Calculated properties

BaPtCu (P-6m2), on the lattice of BaPtZn | BLYP | calculated bandgap 0.0 eV
tungsten boride (W2B3) (Imm2) | HSE | calculated bandgap 0.0 eV
CsZn2BO3Cl2 (R32) | r2SCAN+D3(BJ) | calculated bandgap 4.4 eV
ordered Al1.5In0.5SSe2 (P1) | HSE | calculated bandgap 2.9 eV
intermetallic TaTiZn4 (Pmmm) | HSE | calculated bandgap 0.0 eV
ordered Mg2Zn1.5Hg0.5La (Amm2) | optB86b-vdW | calculated bandgap 0.0 eV
ordered Ba0.25Sr0.75HP (Imm2) | MS-PBEl | calculated bandgap 1.7 eV
cobalt boride (CoB) (P63/mmc), at the lattice parameters of PtB | HISS | calculated bandgap 0.0 eV [measured: unstrained CoB (Pnma): band gap 0 eV (a metal, no gap)]
ordered In0.25Ga0.5Al0.25Sb (P3m1) | HSE | calculated bandgap 0.6 eV
scandium titanium oxide (Sc2TiO) (Cmmm) | HISS | calculated bandgap 0.0 eV
Ba2ZnTe2F2 (P-4m2) | AK13 | calculated bandgap 2.6 eV
AgO2F6 (P-1), at 1 GPa | vdW-DF-C09 (remark: doubtful: the gap is so narrow that the bands may be crossed or inverted) | calculated bandgap 0.1 eV
HCl (P63mc) | HSE | calculated bandgap 7.0 eV
magnesium cadmium chloride (MgCd2Cl6) (C2/m) | RS-DDH | calculated bandgap 6.6 eV
La2Cu2GeGa (P-6m2) | HSE | calculated bandgap 0.0 eV
magnesium manganese silicide (MgMnSi) (P4/nmm) | r²SCAN | calculated bandgap 0.0 eV
Ta3W2Nb (P4/mmm) | HSE03 | calculated bandgap 0.0 eV
PbZrO3 (R-3) | DD-RSH-CAM | calculated bandgap 4.7 eV
Pb3CdS2Se2 (R3m), +2.4% shear strain between [11-20] and [1-100] | HSE | calculated bandgap 1.0 eV
bismuth niobium oxide (BiNbO4) (Cmc21), +1.5% [010] uniaxial strain | HSE | calculated bandgap 3.7 eV [measured: unstrained BiNbO4 (phase not stated): band gap 3.5 eV]
ordered CsK0.5Rb0.5PtC2 (Cm) | HSE | calculated bandgap 1.9 eV
intermetallic LaNiZn (P4/nmm), at the lattice parameters of LaNiAl | optB88-vdW | calculated bandgap 0.0 eV
SnGe2SiO8 (Cmmm) | r²SCAN | calculated bandgap 2.6 eV
polar orthorhombic ZrO2, [001], [010] shear strain component = +3.6% | ωB97X | calculated bandgap 10.7 eV [measured: unstrained ZrO2 (phase not stated): band gap 5.6 eV]